GGA-PBE run on wurtzite GaP in P63mc, (10-10) surface, 13.4 Å film finished: CBM depth below vacuum = 3.85 eV; vs experimental value: GaP (cubic, F-43m): electron affinity = 3.8 eV
HSE06@PBE run on SrCaF4 in R-3m, (11-20) surface, 7.9 Å film finished: CBM depth below vacuum = 0.83 eV
PBE0@PBE run on Ca2 F6 Pb1 in P-3m1, trigonal, (10-10)-oriented surface, d_slab = 10.4 Å finished: CBM depth below vacuum = 1.52 eV
GGA-PBE run on Ag2 Br1 Cl1 in R-3m, rhombohedral, (11-20)-oriented surface, d_slab = 7.9 Å finished: CBM depth below vacuum = 4.56 eV